According to transition-state theory on rev-vdW-DF2//r2SCAN+rVV10, H2 adsorbed on product surface of O-H* + MoCl$_{5}$ → O-MoCl$_{4}$* + HCl on methylated amorphous SiO$_{2}$ (a model for SiOCH with 2.8 Si-CH$_{3}$ and 1.4 OH per square nanometer) (supercell area of 1.45 nm²) (remark: not checked against measurements; one patch of a glass that a learned potential made; the reference surface relaxed to a lower form; the slab may have a lower form) has a log10[k$_{des}$,mol (s⁻¹)] at 150 °C of 12.4, a log10[k$_{des}$,mol (s⁻¹)] at 250 °C of 12.3, a log10[k$_{des}$,mol (s⁻¹)] at 350 °C of 12.2 and a log10[k$_{des}$,mol (s⁻¹)] at 450 °C of 12.1.